{"compound": "ilmenite-type NdAlO3", "system": "stress-free, space group R-3", "method": "HSE06 on r2SCAN+rVV10 geometries", "remark": "not checked against measurements; the ilmenite-type cell's phonons weren't tested; 4f levels left out", "calculated band gap [eV]": 5.68}
{"compound": "monoclinic P21/c Hf0.5Zr0.5O2", "system": "in-plane lattice fixed to the polar phase's (111) plane at -2% biaxial strain, most stable orientation of this phase, one Hf16Zr16O64 special quasirandom structure", "method": "HSE06 on r2SCAN+rVV10 geometries", "remark": "not checked against measurements; the monoclinic phase is strongly distorted", "calculated band gap [eV]": 5.90}
{"compound": "antipolar orthorhombic Pbca ZrO2 with an aluminum cation fraction of 6.25% and a compensating oxygen-vacancy concentration of 1.56% of O sites", "system": "in-plane lattice fixed to the polar phase's (001) plane at +1% biaxial strain, most stable orientation of this phase, one Zr30Al2O63 special quasirandom structure", "method": "HSE06 on r2SCAN+rVV10 geometries", "remark": "not checked against measurements", "calculated band gap (counting any defect levels) [eV]": 5.23}
{"compound": "8-formula-unit anatase TiO2 cell containing 1 Gd_Ti and 1 F_O", "system": "lowest-energy config. found, stress = 0, SG Cm", "method": "HSE06 on r2SCAN+rVV10 geometries", "remark": "not checked against measurements; 4f levels left out", "calculated band gap [eV]": 3.69}
{"compound": "Ti-site-substituted SrTiO3 in the perovskite structure (1 Hf per 4 f.u.)", "system": "fully strained epitaxial (111) film on SrRuO3, P1 phase", "method": "DD-PBE0 on r2SCAN+rVV10 geometries", "remark": "not checked against measurements; for one orientation of the dopants", "calculated band gap [eV]": 3.70}
{"compound": "AlN, layered hexagonal, buckling suppressed by constraint, cation-site dopants Zn (12.5%) and Zr (12.5%)", "system": "no applied stress, one SQS realization with cell contents Al36Zn6Zr6N48", "method": "HSE06 on r2SCAN+rVV10 geometries", "remark": "this method missed its lab check", "calculated band gap (counting any defect levels) [eV]": 2.12}
{"compound": "ZrO2 in the tetragonal P42/nmc structure with Ni replacing 9.38% of the cations, charge-balanced by vacancies on 4.69% of the O sites", "system": "no applied stress, one SQS realization with cell contents Zr29Ni3O61", "method": "DFT-HSE06", "remark": "not checked against measurements; the tetragonal cell is distorted, and is tetragonal only on average", "calculated band gap (counting any defect levels) [eV]": 4.38}
{"compound": "antipolar orthorhombic Pbca ZrO2 with a barium cation fraction of 3.12% and a compensating oxygen-vacancy concentration of 1.56% of O sites", "system": "in-plane lattice fixed to the polar phase's (111) plane at 0% biaxial strain, most stable orientation of this phase, one Zr31BaO63 special quasirandom structure", "method": "DFT (LDA)", "remark": "not checked against measurements", "calculated band gap (counting any defect levels) [eV]": 3.72}
{"compound": "Ni-doped polar orthorhombic HfO2 (Pca2₁) with Ni on 6.25% of cation sites and charge-compensating vacancies on 3.12% of O sites", "system": "zero stress, single Hf30Ni2O62 SQS cell, homogeneous polarization switching with polar and spacer layers interchanged", "method": "HSE06 on r2SCAN+rVV10 geometries", "remark": "another path to the same state is lower", "calculated band gap (at the transition state) [eV]": 4.21}
{"compound": "Hf-doped rutile TiO2 (4 Hf replacing Ti in 8 formula units)", "system": "one SQS supercell relaxed to zero stress, Cm symmetry", "method": "DD-PBE0 on r2SCAN+rVV10 geometries", "remark": "not checked against measurements", "calculated band gap [eV]": 3.94}
{"compound": "cubic zinc-blende ZnO with 8.33% of the cations substituted by Li and 8.33% by Ga", "system": "no applied stress, one SQS realization with cell contents Zn40Li4Ga4O48", "method": "DFT-r2SCAN", "remark": "the same calculation in HSE06 missed its lab check", "calculated band gap (counting any defect levels) [eV]": 1.23}
{"compound": "planar-constrained hexagonal h-Al0.75Sc0.25N doped with Si on 12.5% of cation sites and charge-balanced by 4.17% cation vacancies", "system": "no applied stress, one SQS realization with cell contents Al28Sc12Si6N48", "method": "DFT-PBEsol", "remark": "the same calculation in HSE06 missed its lab check", "calculated band gap (counting any defect levels) [eV]": 2.03}
{"compound": "the 180° domain wall on (21-30) in wurtzite ZnSe", "system": "an IDB* with a kink every 2½ cells, whose step moves those kinks, at +3% biaxial strain across the polar axis", "method": "r2SCAN+rVV10", "remark": "not checked against measurements; small changes of the gap are unreliable", "calculated band gap (of a single domain, on the supercell's k-mesh) [eV]": 1.72, "calculated band gap (with the walls, on the supercell's k-mesh) [eV]": 1.71, "valence band edge relative to a single domain's [eV]": 0.02, "conduction band edge relative to a single domain's [eV]": 0.01}
{"compound": "monoclinic P21/c Hf0.5Zr0.5O2 with 3.12% cation-site Sr doping and 1.56% of O sites vacant for charge compensation", "system": "in-plane lattice fixed to the polar phase's (001) plane at +1% biaxial strain, most stable orientation of this phase, one Zr16Hf15SrO63 special quasirandom structure", "method": "DFT-PBEsol", "remark": "not checked against measurements", "calculated band gap (counting any defect levels) [eV]": 3.76}
{"compound": "Hf0.5Zr0.5O2 in the tetragonal P42/nmc structure with La replacing 12.5% of the cations, charge-balanced by vacancies on 3.12% of the O sites", "system": "in-plane lattice fixed to the polar phase's (001) plane at 0% biaxial strain, most stable orientation of this phase, one Hf14Zr14La4O62 special quasirandom structure", "method": "HSE06 on r2SCAN+rVV10 geometries", "remark": "not checked against measurements; the tetragonal cell is distorted, and is tetragonal only on average", "calculated band gap (counting any defect levels) [eV]": 5.44}
{"compound": "monoclinic (P21/c) ZrO2 with Y on 6.25% of the cation sites, Sc on 6.25% of the cation sites and compensating vacancies on 3.12% of the O sites", "system": "stress-free, one quasi-random Zr28Y2Sc2O62 cell", "method": "DFT (LDA)", "remark": "not checked against measurements", "calculated band gap (counting any defect levels) [eV]": 3.63}
{"compound": "Te-doped rutile TiO2 (1 Te replacing Ti in 8 formula units)", "system": "stress-free, space group Cm", "method": "DD-PBE0 on r2SCAN+rVV10 geometries", "remark": "not checked against measurements", "calculated band gap [eV]": 1.70}
{"compound": "5L MoS2 (AbA BcB AbA CaC AbA)", "system": "stacking listed bottom to top, anions in uppercase", "method": "DFT (LDA)", "remark": "not checked against measurements", "calculated band gap [eV]": 0.79}
{"compound": "monoclinic P21/c HfO2 with 3.12% cation-site Ca doping and 1.56% of O sites vacant for charge compensation", "system": "in-plane lattice fixed to the polar phase's (001) plane at 0% biaxial strain, most stable orientation of this phase, one Hf31CaO63 special quasirandom structure", "method": "DFT (LDA)", "remark": "not checked against measurements", "calculated band gap (counting any defect levels) [eV]": 3.79}
{"compound": "180° ferroelectric domain wall lying in the (21-30) plane of wurtzite CdS", "system": "array of kinks spaced 2.5 cells apart on an IDB*, wall moves as the kinks move, -3% equibiaxial strain in the (0001) plane", "method": "r2SCAN+rVV10", "remark": "not checked against measurements; small changes of the gap are unreliable", "calculated band gap (of a single domain, on the supercell's k-mesh) [eV]": 1.51, "calculated band gap (with the walls, on the supercell's k-mesh) [eV]": 1.55, "valence band edge relative to a single domain's [eV]": 0.02, "conduction band edge relative to a single domain's [eV]": 0.05}
{"compound": "zinc blende AlN with Ca on 25% of the cation sites and Ti on 25% of the cation sites", "system": "stress-free, one quasi-random Al24Ca12Ti12N48 cell", "method": "r2SCAN+rVV10", "remark": "the same calculation in HSE06 missed its lab check", "calculated band gap (counting any defect levels) [eV]": 1.20}
{"compound": "Lu-doped polar orthorhombic ZrO2 (Pca2₁) with Lu on 6.25% of cation sites and charge-compensating vacancies on 1.56% of O sites", "system": "no applied stress, one SQS realization with cell contents Zr30Lu2O63", "method": "DFT-HSE06", "remark": "not checked against measurements", "calculated band gap (counting any defect levels) [eV]": 4.93}
{"compound": "(Mg, Zr)-codoped w-AlN with Mg on 16.7% and Zr on 16.7% of cation sites", "system": "no applied stress, one SQS realization with cell contents Al32Mg8Zr8N48", "method": "DFT (LDA)", "remark": "the same calculation in HSE06 missed its lab check", "calculated band gap (counting any defect levels) [eV]": 1.96}
{"compound": "O-deficient t-HfO2 (P42/nmc) with 1.56% of O sites vacant and uncompensated", "system": "Hf32O63 supercell in its lowest-energy orientation, clamped to the +2% biaxially strained (111) plane of the polar phase", "method": "HSE06 on r2SCAN+rVV10 geometries", "remark": "not checked against measurements; the tetragonal cell is distorted, and is tetragonal only on average", "calculated band gap (counting any defect levels) [eV]": 2.58}